compound	symmetry	theory	calculated direct band gap [eV]
Pb6Se5Te	C2/m	HSE06	0.855
Li4HCl2Br	P2/m	r2SCAN	4.618